DFT results

Q: What does GGA-PBEsol give for the (110) surface of RuPdAs (space group F-43m) (8.1 Å film)?
A: The E_vac − EF is 4.72 eV.

Task: estimate the HSE result for the (010) surface of YHfNi2Al4 (space group Amm2) (6.1 Å thick film).
Answer: E_vac − EF 4.13 eV

Task: estimate the GGA-PBEsol result for Pd4Ni4Pt (space group I4/mmm).
Answer: DOS near EF (about ±0.4 eV) 1.469 states/eV per atom, DOS spin polarization near EF -51.47 %, G_VRH 80.47 GPa, E_Hill 214.8 GPa, C11 335.4 GPa and C12 137.6 GPa

Q: What does PBEsol+DMFT give for Mn-site Zn in HMnOCl (space group Cmc2_1) (1 out of 8)?
A: The maximum dynamically screened moment of a d shell in the paramagnetic state is 4.874 μ_B and the largest instantaneous d-shell moment m_inst is 4.886 μ_B.